First-principles data

crystal & symmetry & system & functional & remark & result \\
\hline
Ba$_2$LaBiO$_6$ & No. 12 & -4.5% [010] uniaxial strain, lateral dimensions fixed & PET-OMAD-S+D3(BJ) (machine-learned potential) & - & minimum optical phonon frequency ω$_{min}$ at the Γ point (imaginary modes negative) 14.05 1/cm \\
CsLiO2Cl & Cm & - & DFT (PBEsol) & - & minimum optical phonon frequency ω$_{min}$ at the Γ point (imaginary modes negative) 54.66 1/cm \\
Sr2AsBr & R-3m, No. 166 & +3.6% biaxial strain in the (0001) plane & DFT (r2SCAN) & - & minimum optical phonon frequency ω$_{min}$ at the Γ point (imaginary modes negative) 59.41 1/cm; ε$_∞$ (isotropic average) 5.061; directionally averaged long-wavelength refractive index 2.250 \\
AlBAs$_2$ & No. 160 & 5 GPa & DFT (r2SCAN) & - & minimum optical phonon frequency ω$_{min}$ at the Γ point (imaginary modes negative) 58.30 1/cm \\
ordered Mg$_{0.5}$Cd$_{0.5}$SiP$_2$ & No. 82 & - & DFT (PBEsol) & - & minimum optical phonon frequency ω$_{min}$ at the Γ point (imaginary modes negative) 82.50 1/cm; ε$_∞$ (isotropic average) 9.947; directionally averaged long-wavelength refractive index 3.154 \\
ScCoIr$_2$B$_2$ & No. 66 & under biaxial strain of +1% in the (010) plane & PET-OMat-S (machine-learned potential) & - & minimum optical phonon frequency ω$_{min}$ at the Γ point (imaginary modes negative) 33.23 1/cm \\
MgGeP$_2$ & No. 115 & -1% axial strain in the [100] direction & PET-OMat-S (machine-learned potential) & - & minimum optical phonon frequency ω$_{min}$ at the Γ point (imaginary modes negative) 100.9 1/cm \\
ordered Sc$_{0.5}$Ga$_{0.5}$N & No. 156 & - & DFT (PBEsol) & - & minimum optical phonon frequency ω$_{min}$ at the Γ point (imaginary modes negative) 145.8 1/cm \\
PtAg$_5$ & No. 189 & - & PET-MAD-S 1.6 (machine-learned potential) & - & minimum optical phonon frequency ω$_{min}$ at the Γ point (imaginary modes negative) 66.80 1/cm \\
Ag$_7$Sn & No. 225 & under biaxial strain of +1.5% in the (111) plane & GFN1-xTB (tight binding) & - & minimum optical phonon frequency ω$_{min}$ at the Γ point (imaginary modes negative) 62.19 1/cm \\
RhGa$_2$ & No. 140 & - & hybrid DFT (HSE06) & doubtful & minimum optical phonon frequency ω$_{min}$ at the Γ point (imaginary modes negative) 107.2 1/cm \\
SrAg2S2 & I41/amd & +1% uniaxial strain along [110] & hybrid DFT (HSE06) & - & minimum optical phonon frequency ω$_{min}$ at the Γ point (imaginary modes negative) 21.05 1/cm \\
Hf2NbSb & P4/mmm & - & DFT (PBEsol) & - & minimum optical phonon frequency ω$_{min}$ at the Γ point (imaginary modes negative) 97.78 1/cm \\
CdZn3Te4 & P-4m2 & - & HSE12+SOC & - & minimum optical phonon frequency ω$_{min}$ at the Γ point (imaginary modes negative) 40.19 1/cm \\
cubic BaFeO$_3$ & No. 221 & under biaxial strain of -1.2% in the (111) plane & HISS & - & minimum optical phonon frequency ω$_{min}$ at the Γ point (imaginary modes negative) 179.0 1/cm \\
L12 VRh$_3$ & - & +1.2% axial strain in the [001] direction & DFT (PBEsol) & - & minimum optical phonon frequency ω$_{min}$ at the Γ point (imaginary modes negative) 121.7 1/cm \\
CaPbSO6 & P312 & - & WC & - & minimum optical phonon frequency ω$_{min}$ at the Γ point (imaginary modes negative) 56.14 1/cm \\
V$_2$Cr$_3$ & No. 139 & under biaxial strain of -0.5% in the (110) plane & DFT (PBEsol) & - & minimum optical phonon frequency ω$_{min}$ at the Γ point (imaginary modes negative) 136.4 1/cm \\
BaRuIrAs$_2$ & No. 119 & - & PET-OMAD-S (machine-learned potential) & - & minimum optical phonon frequency ω$_{min}$ at the Γ point (imaginary modes negative) 75.52 1/cm \\
PtS$_2$Cl$_6$ & No. 2 & 8 GPa & optB88-vdW & - & minimum optical phonon frequency ω$_{min}$ at the Γ point (imaginary modes negative) 73.15 1/cm \\
ordered Zr$_{0.5}$Ti$_{0.5}$Te$_2$ & No. 10 & - & BEEF-vdW & - & minimum optical phonon frequency ω$_{min}$ at the Γ point (imaginary modes negative) 49.17 1/cm \\
CdSn4Te5 & I4/mmm & - & DFT (PBEsol) & - & minimum optical phonon frequency ω$_{min}$ at the Γ point (imaginary modes negative) 13.12 1/cm \\
Zn$_6$SSe$_4$Te & No. 156 & - & Stillinger-Weber (force field) & - & minimum optical phonon frequency ω$_{min}$ at the Γ point (imaginary modes negative) 36.40 1/cm \\
HfSe$_3$ & No. 11 & -1.5% axial strain in the [010] direction & r2SCAN+D3(BJ) & - & minimum optical phonon frequency ω$_{min}$ at the Γ point (imaginary modes negative) 50.09 1/cm \\
MoPtAl2 & P4/mmm & -3% biaxial strain in the (001) plane & PET-MAD-S 1.6 (machine-learned potential) & - & minimum optical phonon frequency ω$_{min}$ at the Γ point (imaginary modes negative) 125.2 1/cm \\
MgLa2Zn & Fm-3m & - & HISS & - & minimum optical phonon frequency ω$_{min}$ at the Γ point (imaginary modes negative) 89.50 1/cm \\
Ni$_2$CuAl$_3$ & No. 65 & - & DFT (r2SCAN) & - & minimum optical phonon frequency ω$_{min}$ at the Γ point (imaginary modes negative) 86.78 1/cm \\
In$_7$As$_2$Sb$_5$ & No. 160 & - & DFT (PBEsol) & - & minimum optical phonon frequency ω$_{min}$ at the Γ point (imaginary modes negative) 20.14 1/cm \\
Ir$_5$Pt & No. 65 & biaxially strained by +2% in the (001) plane, cell otherwise fixed & DFT (PBEsol) & - & minimum optical phonon frequency ω$_{min}$ at the Γ point (imaginary modes negative) 93.33 1/cm \\
CaMg5As4 & P-3m1 & - & HSE12 & - & minimum optical phonon frequency ω$_{min}$ at the Γ point (imaginary modes negative) 62.24 1/cm \\
NaLi$_2$Zr$_3$Rh$_3$Sn$_3$ & No. 44 & - & DFT (r2SCAN) & - & minimum optical phonon frequency ω$_{min}$ at the Γ point (imaginary modes negative) 98.88 1/cm \\
Ga$_5$Al$_2$As$_4$Sb$_3$ & No. 160 & under biaxial strain of -1.5% in the (10-10) plane & DFT (r2SCAN) & - & minimum optical phonon frequency ω$_{min}$ at the Γ point (imaginary modes negative) 31.47 1/cm \\